Simulation summary

## rhombohedral CaBaAsI (No. 160)
r²SCAN+rVV10 results
electron DOS mass m$_{de}$: 1.1 m₀
N$_C$ (300 K): 3e+19 per cm³
energy difference between the first and second conduction bands: 1.77 eV
hole effective mass: 3.0 m₀
density of states effective mass of holes: 4.6 m₀
N$_V$ (300 K): 2.5e+20 per cm³

## orthorhombic TiRbBr$_5$ (No. 44)
r²SCAN+rVV10 results
electron DOS mass m$_{de}$: 15 m₀
N$_C$ (300 K): 1.5e+21 per cm³
energy difference between the first and second conduction bands: 0.02 eV
hole effective mass: 2.3 m₀
density of states effective mass of holes: 2.7 m₀
N$_V$ (300 K): 1.1e+20 per cm³

## rhombohedral NpU$_3$Tl$_2$O$_{12}$ (No. 166)
r2SCAN meta-GGA results
electron DOS mass m$_{de}$: 6.9 m₀
N$_C$ (300 K): 4.5e+20 per cm³
ΔE to next CB (same spin): 0.02 eV
E$_{CBM}$(opposite spin) − E$_{CBM}$: 0.02 eV
density of states effective mass of holes: 15 m₀
N$_V$ (300 K): 1.5e+21 per cm³

## hexagonal YFrS$_2$ (No. 194)
r²SCAN+rVV10 results
electron DOS mass m$_{de}$: 1.2 m₀
N$_C$ (300 K): 3.1e+19 per cm³
energy difference between the first and second conduction bands: 0.32 eV
hole effective mass: 1.1 m₀
density of states effective mass of holes: 1.5 m₀
N$_V$ (300 K): 4.6e+19 per cm³

## Ca3Sn2S7 (Pbam)
r2SCAN meta-GGA results
electron DOS mass m$_{de}$: 0.22 m₀
N$_C$ (300 K): 2.6e+18 per cm³
energy difference between the first and second conduction bands: 1.06 eV
hole effective mass: 1.0 m₀
density of states effective mass of holes: 3.4 m₀
N$_V$ (300 K): 1.6e+20 per cm³

## triclinic Fe$_4$SrO$_8$ (No. 2)
r²SCAN+U results
electron DOS mass m$_{de}$: 4.3 m₀
N$_C$ (300 K): 2.2e+20 per cm³
ΔE to next CB (same spin): 0.86 eV
E$_{CBM}$(opposite spin) − E$_{CBM}$: 0.23 eV
hole effective mass: 2.4 m₀
density of states effective mass of holes: 3.0 m₀

## Cs2PtSb2 (Cmcm)
r²SCAN+rVV10 results
electron DOS mass m$_{de}$: 1.6 m₀
N$_C$ (300 K): 4.9e+19 per cm³
energy difference between the first and second conduction bands: 0.11 eV
hole effective mass: 1.4 m₀
density of states effective mass of holes: 6.2 m₀
N$_V$ (300 K): 3.9e+20 per cm³

## monoclinic V$_3$K$_2$Br$_8$ (No. 12)
r²SCAN+U+rVV10 results
electron DOS mass m$_{de}$: 8.6 m₀
N$_C$ (300 K): 6.4e+20 per cm³
ΔE to next CB (same spin): 0.01 eV
E$_{CBM}$(opposite spin) − E$_{CBM}$: 0.00 eV
hole effective mass: 13 m₀
density of states effective mass of holes: 9.9 m₀

## SrNbAsO6 (P312)
r2SCAN meta-GGA results
electron DOS mass m$_{de}$: 0.90 m₀
N$_C$ (300 K): 2.2e+19 per cm³
energy difference between the first and second conduction bands: 1.69 eV
hole effective mass: 8.9 m₀
density of states effective mass of holes: 16 m₀
N$_V$ (300 K): 1.6e+21 per cm³

## monoclinic Pu$_2$AcNa$_3$S$_6$ (No. 12)
r2SCAN meta-GGA results
electron DOS mass m$_{de}$: 18 m₀
N$_C$ (300 K): 1.9e+21 per cm³
ΔE to next CB (same spin): 0.00 eV
density of states effective mass of holes: 23 m₀
N$_V$ (300 K): 2.7e+21 per cm³
ΔE to next VB (same spin): 0.00 eV

## monoclinic C$_{12}$H$_{10}$Cl$_2$N$_2$S$_2$ (No. 14)
r²SCAN+rVV10 results
electron DOS mass m$_{de}$: 3.7 m₀
N$_C$ (300 K): 1.8e+20 per cm³
energy difference between the first and second conduction bands: 0.00 eV
hole effective mass: 5.2 m₀
density of states effective mass of holes: 8.7 m₀
N$_V$ (300 K): 6.4e+20 per cm³

## rhombohedral HfMn$_3$Ba$_4$O$_{12}$ (No. 166)
r²SCAN+U results
electron DOS mass m$_{de}$: 16 m₀
N$_C$ (300 K): 1.6e+21 per cm³
ΔE to next CB (same spin): 0.00 eV
hole effective mass: 3.0 m₀
density of states effective mass of holes: 2.4 m₀
N$_V$ (300 K): 9.6e+19 per cm³

## monoclinic C$_3$H$_3$F$_3$N$_4$ (No. 14)
r²SCAN+rVV10 results
electron DOS mass m$_{de}$: 5.6 m₀
N$_C$ (300 K): 3.3e+20 per cm³
energy difference between the first and second conduction bands: 0.00 eV
hole effective mass: 11 m₀
density of states effective mass of holes: 10 m₀
N$_V$ (300 K): 8.5e+20 per cm³

## orthorhombic CsNa$_3$P$_4$O$_{12}$·4H$_2$O (No. 44)
r2SCAN meta-GGA results
electron DOS mass m$_{de}$: 0.54 m₀
N$_C$ (300 K): 9.9e+18 per cm³
energy difference between the first and second conduction bands: 2.20 eV
hole effective mass: 20 m₀
density of states effective mass of holes: 17 m₀
N$_V$ (300 K): 1.8e+21 per cm³

## Bi2NiRuO6 (P21/c)
r²SCAN+U results
electron DOS mass m$_{de}$: 8.7 m₀
N$_C$ (300 K): 6.4e+20 per cm³
ΔE to next CB (same spin): 0.01 eV
hole effective mass: 20 m₀
density of states effective mass of holes: 18 m₀
N$_V$ (300 K): 2e+21 per cm³

## Na3AgPu2Se6 (C2/m)
r²SCAN+rVV10 results
electron DOS mass m$_{de}$: 11 m₀
N$_C$ (300 K): 8.6e+20 per cm³
ΔE to next CB (same spin): 0.00 eV
hole effective mass: 2.0 m₀
density of states effective mass of holes: 3.2 m₀
N$_V$ (300 K): 1.4e+20 per cm³

## monoclinic Ba$_2$GeO$_4$ (barium orthogermanate) (No. 14)
r2SCAN meta-GGA results
electron DOS mass m$_{de}$: 0.41 m₀
N$_C$ (300 K): 6.7e+18 per cm³
energy difference between the first and second conduction bands: 0.57 eV
hole effective mass: 4.7 m₀
density of states effective mass of holes: 5.4 m₀
N$_V$ (300 K): 3.1e+20 per cm³

## orthorhombic VOF (vanadium(III) oxyfluoride) (No. 40)
r²SCAN+U results
electron DOS mass m$_{de}$: 6.3 m₀
N$_C$ (300 K): 4e+20 per cm³
ΔE to next CB (same spin): 0.00 eV
E$_{CBM}$(opposite spin) − E$_{CBM}$: 1.41 eV
hole effective mass: 3.0 m₀
density of states effective mass of holes: 2.2 m₀

## W3Se4S2 (P-6m2)
r²SCAN+rVV10 results
electron DOS mass m$_{de}$: 1.1 m₀
N$_C$ (300 K): 3e+19 per cm³
energy difference between the first and second conduction bands: 0.97 eV
hole effective mass: 0.88 m₀
density of states effective mass of holes: 0.84 m₀
N$_V$ (300 K): 1.9e+19 per cm³

## monoclinic Ag$_2$CeRb$_2$S$_4$ (No. 12)
r²SCAN+rVV10 results
electron DOS mass m$_{de}$: 28 m₀
N$_C$ (300 K): 3.8e+21 per cm³
energy difference between the first and second conduction bands: 0.00 eV
hole effective mass: 1.5 m₀
density of states effective mass of holes: 3.7 m₀
N$_V$ (300 K): 1.8e+20 per cm³

## monoclinic Mo$_3$ZrCs$_2$O$_{12}$ (No. 15)
r2SCAN meta-GGA results
electron DOS mass m$_{de}$: 4.1 m₀
N$_C$ (300 K): 2.1e+20 per cm³
energy difference between the first and second conduction bands: 0.02 eV
hole effective mass: 12 m₀
density of states effective mass of holes: 13 m₀
N$_V$ (300 K): 1.2e+21 per cm³

## monoclinic Ge$_2$TeS$_2$ (No. 9)
r²SCAN+rVV10 results
electron DOS mass m$_{de}$: 2.6 m₀
N$_C$ (300 K): 1e+20 per cm³
energy difference between the first and second conduction bands: 0.00 eV
hole effective mass: 1.2 m₀
density of states effective mass of holes: 1.8 m₀
N$_V$ (300 K): 6.1e+19 per cm³

## triclinic Cu$_3$Ba$_2$F$_{12}$ (No. 2)
r2SCAN meta-GGA results
electron DOS mass m$_{de}$: 5.1 m₀
N$_C$ (300 K): 2.9e+20 per cm³
ΔE to next CB (same spin): 0.45 eV
hole effective mass: 2.5 m₀
density of states effective mass of holes: 7.3 m₀
N$_V$ (300 K): 5e+20 per cm³

## monoclinic TiFe$_4$Bi$_4$SrO$_{15}$ (No. 8)
r²SCAN+U results
electron DOS mass m$_{de}$: 3.6 m₀
N$_C$ (300 K): 1.7e+20 per cm³
ΔE to next CB (same spin): 0.01 eV
hole effective mass: 2.0 m₀
density of states effective mass of holes: 2.7 m₀
N$_V$ (300 K): 1.1e+20 per cm³

## tetragonal BeS (beryllium sulfide) (No. 136)
r2SCAN meta-GGA results
electron DOS mass m$_{de}$: 0.74 m₀
N$_C$ (300 K): 1.6e+19 per cm³
energy difference between the first and second conduction bands: 2.27 eV
hole effective mass: 0.74 m₀
density of states effective mass of holes: 1.9 m₀
N$_V$ (300 K): 6.4e+19 per cm³

## AmSiBO5 (P31)
r2SCAN meta-GGA results
electron DOS mass m$_{de}$: 19 m₀
N$_C$ (300 K): 2e+21 per cm³
ΔE to next CB (same spin): 0.00 eV
E$_{CBM}$(opposite spin) − E$_{CBM}$: 2.32 eV
density of states effective mass of holes: 19 m₀
N$_V$ (300 K): 2e+21 per cm³

## triclinic Mg$_2$As$_2$O$_5$ (No. 2)
r2SCAN meta-GGA results
electron DOS mass m$_{de}$: 2.4 m₀
N$_C$ (300 K): 9.3e+19 per cm³
energy difference between the first and second conduction bands: 0.47 eV
hole effective mass: 3.7 m₀
density of states effective mass of holes: 4.5 m₀
N$_V$ (300 K): 2.4e+20 per cm³

## monoclinic PaCa$_2$K$_3$Se$_6$ (No. 12)
r²SCAN+rVV10 results
electron DOS mass m$_{de}$: 23 m₀
N$_C$ (300 K): 2.8e+21 per cm³
energy difference between the first and second conduction bands: 0.15 eV
hole effective mass: 3.9 m₀
density of states effective mass of holes: 9.6 m₀
N$_V$ (300 K): 7.4e+20 per cm³

## monoclinic YTbTl$_2$S$_4$ (No. 10)
r²SCAN+rVV10 results
electron DOS mass m$_{de}$: 1.6 m₀
N$_C$ (300 K): 5.1e+19 per cm³
energy difference between the first and second conduction bands: 0.03 eV
hole effective mass: 0.36 m₀
density of states effective mass of holes: 0.40 m₀
N$_V$ (300 K): 6.4e+18 per cm³

## PbAuAsO4 (P2/c)
r2SCAN meta-GGA results
electron DOS mass m$_{de}$: 0.79 m₀
N$_C$ (300 K): 1.8e+19 per cm³
energy difference between the first and second conduction bands: 0.53 eV
hole effective mass: 0.56 m₀
density of states effective mass of holes: 1.4 m₀
N$_V$ (300 K): 4.1e+19 per cm³

## Ba2SmOsO6 (Fm-3m)
r2SCAN meta-GGA results
electron DOS mass m$_{de}$: 1.4 m₀
N$_C$ (300 K): 4.3e+19 per cm³
ΔE to next CB (same spin): 0.63 eV
hole effective mass: 2.2 m₀
density of states effective mass of holes: 3.3 m₀
N$_V$ (300 K): 1.5e+20 per cm³

## triclinic UAgLi$_2$Br$_8$ (No. 2)
r²SCAN+U results
electron DOS mass m$_{de}$: 6.7 m₀
N$_C$ (300 K): 4.4e+20 per cm³
ΔE to next CB (same spin): 0.05 eV
hole effective mass: 4.6 m₀
density of states effective mass of holes: 8.0 m₀
N$_V$ (300 K): 5.7e+20 per cm³